Simulation summary

We ran HSE06 on Cl substituting for C adjacent to a vacancy on the Si sublattice in 4H-SiC (hk configuration, Si(h) and C(k) sites, total magnetic moment 1 μ_B for q = +2 and 2 μ_B for q = +1) (remark: the spin is unsure; may be a broken-symmetry spin state; such values missed their lab check) and found that its relaxation energy in charge state +2, from the equilibrium geometry of charge state +1 is 0.28 eV, its Huang–Rhys factor for lattice relaxation after the charge-state change +1 → +2, evaluated in charge state +2 is 4.5, its effective phonon frequency ħΩ for charge state +2 in the +2/+1 configuration coordinate diagram is 51 meV, its relaxation energy in charge state +1, from the equilibrium geometry of charge state +2 is 0.27 eV, its Huang–Rhys factor for lattice relaxation after the charge-state change +2 → +1, evaluated in charge state +1 is 4.5 and its effective phonon frequency ħΩ for charge state +1 in the +2/+1 configuration coordinate diagram is 50 meV.

We ran DD-r2SCAN on a substitutional Bi impurity adjacent to interstitial Si in diamond cubic Si (Fd3̄m, No. 227) (N↑ − N↓ equivalent to 1 μB at q = +2 and 0 μB at q = +1, higher-lying local minimum at q = +1) (remark: one charge is never the lowest (negative U); it has rearranged away from the named sites; the pair isn't bound at some charges; such values missed their lab check) and found that its relaxation energy in charge state +2, from the equilibrium geometry of charge state +1 is 0.29 eV, its Huang–Rhys factor for lattice relaxation after the charge-state change +1 → +2, evaluated in charge state +2 is 16, its effective phonon frequency ħΩ for charge state +2 in the +2/+1 configuration coordinate diagram is 18 meV, its relaxation energy in charge state +1, from the equilibrium geometry of charge state +2 is 0.20 eV, its Huang–Rhys factor for lattice relaxation after the charge-state change +2 → +1, evaluated in charge state +1 is 14 and its effective phonon frequency ħΩ for charge state +1 in the +2/+1 configuration coordinate diagram is 14 meV.